Calculated properties

When the reaction HCHO* → HCO* + H* on Ru(0001) precovered with 2.0 CH2CHCHCH2 per nm² (1.02 nm² cell) is calculated with harmonic transition-state theory on r2SCAN+rVV10//rev-vdW-DF2 (remark: the same calculation in rev-vdW-DF2 missed its lab check on clean surfaces' barriers; an adsorbed state may be short-lived), the log10 of the reverse rate constant in s⁻¹ at 300 °C, per site at unit coverages is 8.8.